Calculated properties

formula	symmetry	system	theory	remark	result
β-SeTi2	-	-	r2SCAN	without LO-TO splitting	top optical phonon 327 cm-1
Sr2MnSi2O7	P-421m	-	r2SCAN+U	-	rms displacement at 298 K (Sr, c) 0.090 Å; rms displacement at 298 K (Sr, perpendicular to c) 0.096 Å; rms displacement at 298 K (Mn, c) 0.100 Å; rms displacement at 298 K (Mn, perpendicular to c) 0.082 Å; rms displacement at 298 K (Si, c) 0.072 Å; rms displacement at 298 K (Si, perpendicular to c) 0.079 Å
10H-zinc sulfide	-	at T = 300 K	r2SCAN	-	median free path (heat carriers) 320 nm; median speed (heat carriers) 2.6 km/s; median lifetime (heat carriers) 120 ps
Ba2NiS5Zr	Cmc21, #36	-	r2SCAN+rVV10	without LO-TO splitting	top optical phonon 333 cm-1
CdHgSe2	P3m1, #156	at T = 300 K	r2SCAN+rVV10	-	lattice thermal conductivity 0.85 W/(m K); isotopically pure lattice thermal conductivity 0.86 W/(m K); lattice thermal conductivity in 100 nm grains 0.71 W/(m K); lattice thermal diffusivity 0.61 mm²/s; isochoric heat capacity 1.40 MJ/(m³ K); heat capacity weighted anharmonic linewidth percent of frequency 7.1
YB4 (yttrium tetraboride)	P4/mbm, #127	-	r2SCAN	-	rms displacement along one axis at 0 K (Y) 0.035 Å; rms displacement along one axis at 0 K (B) 0.053 Å
BaS4Sm2	Pnma, #62	at T = 300 K	r2SCAN+rVV10	-	cubic forces at classical thermal displacements percent of harmonic 18; four phonon percent of heat carrying phonons scattering 5; tunnelling percent of conductivity 6
KMoO6P	Fddd, #70	-	r2SCAN	without LO-TO splitting	top optical phonon 1164 cm-1
double perovskite Ba2O6ScTa	-	at T = 300 K	r2SCAN	-	lattice thermal conductivity 7.5 W/(m K); isotopically pure lattice thermal conductivity 7.6 W/(m K); lattice thermal conductivity in 100 nm grains 5.3 W/(m K); lattice thermal diffusivity 3.1 mm²/s; isochoric heat capacity 2.43 MJ/(m³ K); heat capacity weighted anharmonic linewidth percent of frequency 1.8
AgIn2F7	R-3m	-	r2SCAN	-	electronic permittivity 2.66; ionic permittivity 6.62; refractive index 1.63; birefringence 0.000; reflectance below the gap 0.058; electronic polarisability 11.3 Å³ per formula unit
Au2O8Sr5	I4/mmm, #139	at T = 300 K	r2SCAN	-	frequency below which heat is carried (50%) 51 cm-1; frequency below which heat is carried (90%) 198 cm-1
B6FeO18Sr6Y	R-3, #148	-	r2SCAN+U and HSE06	-	highest polar longitudinal frequency 1352 cm-1
TiOBr	Pmmn	at 300 K	r2SCAN+U+rVV10	-	frequency below which heat is carried in 100 nm grains (50%) 104 cm-1; frequency below which heat is carried in 100 nm grains (90%) 399 cm-1
Li2P2S6	C2/m, #12	-	r2SCAN	-	percent change of axes for 1 percent of volume (a) 0.34; percent change of axes for 1 percent of volume (b) 0.38; percent change of axes for 1 percent of volume (c) 0.50
CaSO3 (calcium sulfite)	P21/c, #14	-	r2SCAN	-	mean phonon frequency (Ca) 205 cm-1; mean phonon frequency (S) 523 cm-1; mean phonon frequency (O) 453 cm-1
CrUO4 (chromium uranate)	Pbcn, #60	-	r2SCAN+U	-	rms displacement along one axis at 298 K (Cr) 0.059 Å; rms displacement along one axis at 298 K (U) 0.055 Å; rms displacement along one axis at 298 K (O) 0.080 Å
O6ScTaTi	P42nm, #102	hole carriers	r2SCAN + SOC	-	Seebeck coefficient at 600 K (doping 1e+18 per cm³) 674 μV/K; Seebeck coefficient at 600 K (doping 1e+19 per cm³) 476 μV/K; Seebeck coefficient at 600 K (doping 1e+20 per cm³) 280 μV/K; Seebeck coefficient at 600 K (doping 1e+21 per cm³) 108 μV/K
Al2Mg2N4Sr	Cm, #8	-	r2SCAN	signs depend on the cell's orientation	piezoelectric strain coefficient (d31) -3.9 pC/N; piezoelectric strain coefficient (d32) -0.2 pC/N; piezoelectric strain coefficient (d33) 4.0 pC/N; piezoelectric strain coefficient (d35) -1.5 pC/N
CuF6Ni	R-3, #148	-	r2SCAN+U	-	highest mode slope 2.7 cm-1/GPa; highest mode Gruneisen parameter 0.19; least Gruneisen parameter of modes from 50 cm-1 -0.01; bulk modulus 41 GPa
BaCa2OSb2Sr	I4mm, #107	-	r2SCAN	-	powder d 13.4 pm/V; largest d with pump and harmonic polarised alike 15.8 pm/V; Miller ratio 0.045 pm/V
spinel cobalt manganite	-	-	r2SCAN+U	-	energy of formation -1.84 eV/atom
IMgNZn	Pnma, #62	at T = 300 K	r2SCAN	-	frequency below which heat is carried in 100 nm grains (50%) 68 cm-1; frequency below which heat is carried in 100 nm grains (90%) 348 cm-1
Hg2GeO4	Fddd	at 600 K	r2SCAN+rVV10	-	frequency below which heat is carried (50%) 40 cm-1; frequency below which heat is carried (90%) 147 cm-1
BaRu2P2	I4/mmm	-	r2SCAN	-	plasma energy 3.3 eV; root mean square Fermi speed 0.51 ×10⁶ m/s; states of both spins at Fermi level 0.33 per eV per atom; electron phonon coupling lambda 0.23; transport electron phonon coupling 0.24; phonon energy below which half of the transport coupling lies 19 meV